Calculated properties

Cu3Co3NbTa (space group P-6m2, No. 187), (11-20) in-plane biaxial strain of -1.2% by r²SCAN => average volume per atom 12.2 Å³/atom
In2GaAlSe6 (space group P-6m2) by MACE-MPA-0+D3(BJ) (machine-learned potential) => average volume per atom 24.4 Å³/atom
GaAgOS (space group Pmm2, No. 25), (010) in-plane biaxial strain of -2.4% by PBEsol => average volume per atom 16.5 Å³/atom
Sc4AlBN6 (space group P3m1) by r²SCAN => average volume per atom 12.5 Å³/atom